{"formula": "Pd4La2CaAs4", "sg": "Pmmm", "xc": "r2SCAN meta-GGA", "mean Ca Bader volume [Å^3]": 14.1, "mean La Bader volume [Å^3]": 21.5, "mean Pd Bader volume [Å^3]": 20.7, "mean As Bader volume [Å^3]": 22.2}